Computed values

We ran HSE06 on N_P in hexagonal ordered Sr0.5Ca0.5P in P-62m (site 4h at 1/3 2/3 0.31) and found that its transition level above valence band (+1/0) is 0.27 eV and its transition level below conduction band (+1/0) is 0.86 eV. When V_O in orthorhombic P4ON6 in Pnnm (in equilibrium with the phases into which the crystal would decompose) is calculated with r²SCAN with HSE06 band edges (remark: further charges may be stable), the formation energy with Fermi level at valence band top (charge +2) is -1.04 eV, the formation energy with Fermi level at valence band top (charge +1) is 0.62 eV, the formation energy with Fermi level at valence band top (charge 0) is 1.47 eV, the formation energy with Fermi level at valence band top (charge -1) is 5.56 eV and the formation energy with Fermi level at valence band top (charge -2) is 10.01 eV. When the (131) surface plane of monoclinic Sc3Bi2Te in C2/m (outermost layer Sc3Bi2Te, subsurface Sc3Bi2Te) is calculated with r²SCAN+rVV10, the tensile surface stress averaged over directions is 1.5 N/m. When Se_P in orthorhombic ZnSnP14 in Pnma (site 8d at 0.14 0.05 0.12, in the growth that favours it most) is calculated with r²SCAN with HSE06 band edges, the formation energy with Fermi level in mid gap is 0.96 eV. When O_i in orthorhombic Cs3IO5 in Cmcm is calculated with r²SCAN with HSE06 band edges, the unpaired electrons (charge +1) is 1, the unpaired electrons (charge 0) is 0.00, the unpaired electrons (charge -1) is 1 and the unpaired electrons (charge -2) is 0.00. We ran HSE06 on the (100) surface of C7H12Li2O11S in P-1 (ending in half a plane of H over half a plane of H4O4, H, HO, 2 C, half a plane of H and O, from the bulk band edges) and found that its ionization potential is 6.29 eV. We ran r2SCAN on an isolated As solute atom in zeta-Fe2N-type W2C (remark: it replaces W) and found that its heat of solution at saturation is 3.91 eV and its change of volume is 3.8 Å³ per solute atom. When Ca_Na in triclinic KNa2P3O9 in P-1 (site 2i at 0.23 0.93 0.83, in the growth that favours it most) is calculated with r²SCAN with HSE06 band edges, the formation energy with Fermi level in mid gap is 0.04 eV. When the Al_Hf–N_O complex in monoclinic HfO2 in P2_1/c is calculated with HSE06 (remark: the host may rearrange around N_O(+3)), the binding energy (positive if they attract) (Al_Hf(-1) + N_O(+3) → Al_Hf–N_O(+2)) is 2.96 eV. We ran r²SCAN+rVV10 on the (010) surface plane of orthorhombic In2Te3 in Imm2 (outermost layer In, subsurface Te, from the bulk band edges) and found that its electron affinity is 4.62 eV. We ran HSE06 on the (10-17) surface of As2Se2S in R-3m (ending in Se over As, from the bulk band edges) and found that its ionization potential is 5.39 eV. When Zr_Dy in scheelite-type DyNbO4 is calculated with r²SCAN with HSE06 band edges (remark: further charges may be stable), the emission width at 300 K (hole capture at charge 0) is 0.65 eV. We ran HSE06 on V_H in hexagonal NaPO3NH3 in P6_3 and found that its transition level above valence band (+1/0) is 1.60 eV, its transition level below conduction band (+1/0) is 5.46 eV, its transition level above valence band (0/-1) is 2.20 eV and its transition level below conduction band (0/-1) is 4.87 eV. When the (100) surface plane of monoclinic Be2Ge2AsP3 in C2 (outermost layer a half-occupied layer of AsP, subsurface BeGe) is calculated with r2SCAN, the mean surface energy is 1.15 J/m², the empty surface states below conduction bottom is 0.46 eV and the mean tensile surface stress averaged over directions is 1.1 N/m. When the (0001) surface of K3(CO3)F in R-3c (ending in half a plane of F over K3CO3, from the bulk band edges) is calculated with HSE06, the electron affinity is -0.24 eV. When V_Mg in chalcopyrite MgGeP2 is calculated with r²SCAN with HSE06 band edges, the unpaired electrons (charge -2) is 0.00. When Ca_Sr in orthorhombic Sr2CaP2 in Ibam (in the growth that favours it most) is calculated with r²SCAN+rVV10 with HSE06 band edges, the formation energy with Fermi level in mid gap is 0.36 eV. We ran r2SCAN on the (101) surface plane of tetragonal UNi2Ge2 in I4/mmm (outermost layer U, subsurface Ni and, on the other side, outermost layer Ni, subsurface Ge) and found that its mean surface energy is 1.65 J/m² and its mean tensile surface stress averaged over directions is 0.4 N/m. We ran r²SCAN with HSE06 band edges on Li_Zn in double perovskite La2ZnTiO6 (in the growth that favours it most) and found that its formation energy with Fermi level in mid gap is -0.67 eV. When H_i in hexagonal Y3CuGeSe7 in P6_3 is calculated with r²SCAN with HSE06 band edges, the transition level above valence band (+1/-1) is 1.09 eV and the transition level below conduction band (+1/-1) is 0.97 eV. We ran HSE06 on the (10-10) surface plane of trigonal Ba3Hf2TiO9 in P-3m1 (outermost layer a half-occupied layer of O, subsurface BaTiO, from the bulk band edges) and found that its ionization potential is 6.80 eV. We ran r²SCAN+rVV10 on the (100) surface plane of monoclinic CuC4ONH7Cl in C2/m (outermost layer O (out of CuC2ONH2), subsurface H (out of 3 H), C, CH2, 2 H (out of 3 H), CuC2NH2 (out of CuC2ONH2) and 2 Cl) and found that its outer atoms move out from slab middle (O) is 0.00 Å. When the (110) surface plane of tetragonal Ba4SrCa4 in I4/mmm (outermost layer Ba2Ca, subsurface SrCa2) is calculated with r2SCAN, the tensile surface stress averaged over directions is 0.3 N/m. When As on Si's site next to C on Si's site in alpha-quartz SiO2 in P3221 is calculated with r2SCAN (remark: the host may rearrange around As_Si–C_Si(-1)), the binding energy (positive if they attract) (As_Si(-1) + C_Si(0) → As_Si–C_Si(-1)) is 1.43 eV. We ran r²SCAN with HSE06 band edges on N_P in triclinic RuSi4P4 in P1 (site 1a at 0.77 0.64 0.56) (remark: further charges may be stable) and found that its emission width at 300 K (hole capture at charge -2) is 0.48 eV. We ran r²SCAN+rVV10 on the (100) surface plane of monoclinic CrAsS4 in C2/m (outermost layer 2 S, subsurface CrAs) and found that its outer atoms move out from slab middle (S) is 0.01 Å. We ran r²SCAN+rVV10 with HSE06 band edges on F_S in hexagonal W3Se4S2 in P-6m2 (remark: The perfect crystal gains by a distortion that a defect or a carrier set off in another calculation, so it is probably unstable at 0 K, and these numbers are for the undistorted form) and found that its zero phonon line (electron capture at charge +1) is 0.72 eV, its relaxation energy (electron capture at charge +1) is 0.45 eV, its mean phonon energy (electron capture at charge +1) is 14 meV, its lower bound on the Huang Rhys factor (electron capture at charge +1) is 33.1 and its classical barrier to nonradiative capture (electron capture at charge +1) is 0.04 eV. We ran r2SCAN on the (10-11) surface of MnFe3Si4 in R3 (ending in FeSi over MnSi) and found that its work function is 4.41 eV. We ran r²SCAN+U on the (01-1) surface plane of triclinic BaMoF6 in P-1 (outermost layer F, subsurface F, F and BaMo) and found that its surface energy is 0.25 J/m2. When the (10-11) surface plane of hexagonal Y2Ru3Ir in P6_3/mmc (outermost layer a half-occupied layer of Ir, subsurface YRu) is calculated with r2SCAN, the tensile surface stress averaged over directions is 2.6 N/m. When the (001) surface plane of tetragonal DyRhIn5 in P4/mmm (outermost layer DyIn, subsurface 2 In) is calculated with r2SCAN, the work function is 3.59 eV. When Ge on Sn's site in SnGeS3 in P21/c (in the growth that favours it most) is calculated with r²SCAN+rVV10 with HSE06 band edges, the formation energy with Fermi level at valence band top (charge 0) is 0.20 eV, the formation energy with Fermi level at valence band top (charge -1) is 2.03 eV and the formation energy with Fermi level at valence band top (charge -2) is 3.02 eV.